Calculated properties

With HSE, we obtain for an O atom (bonded to 2 Si at 1.64 Å with an angle of 143°; 4.1 Å from the defect's centre; 0.1 Å into the Si from the interface) at a Si dangling bond (backed by three Si) (charge -1; 0.2 Å into the Si from the interface) in a stack of HfSiO$_4$-on-silicon system with (001) substrate orientation (remark: one small model of the interface) a ground-state IAO charge of O of -0.90 e.

Calculations on an O atom (bonded to 1 Si at 1.60 Å and 1 Zn at 1.91 Å with an angle of 124°; 3.2 Å from the defect's centre; 0.1 Å into the amorphous SiO2 from the interface) at an O vacancy with added 2 F (charge 0; 1.5 Å into the amorphous InGaZnO4 from the interface) in a stack of amorphous SiO2 on amorphous InGaZnO4 (model 2) with HSE (remark: one small model of the interface; includes a wider rearrangement of the stack) yield a ground-state IAO charge of O of -1.08 e.

Calculations on an O atom (bonded to 3 Hf at 2.05 to 2.29 Å; 6.2 Å into the amorphous HfO2 from the interface) in a stack of amorphous HfO$_2$ on single-layer MoS$_2$ with HSE06 on HSE06+D3(BJ) geometries (remark: one small model of the interface) yield a ground-state IAO charge of O of -0.80 e.

Calculations on an O atom (bonded to 2 Hf at 2.08 to 2.23 Å and 2 Zr at 2.14 to 2.27 Å; 2.6 Å from the defect's centre; 5.1 Å into the orthorhombic Hf0.5Zr0.5O2 from the interface) at an O vacancy (charge +2; 5.7 Å into the orthorhombic Hf0.5Zr0.5O2 from the interface) in a stack of o-Hf$_{0.5}$Zr$_{0.5}$O$_2$(100)/a-SiO$_2$ heterostructure with HSE (remark: one small model of the interface; the alloy is an ordered stand-in; atoms move off their sites; the defect has rebonded away from its first site) yield a ground-state IAO charge of O of -0.79 e.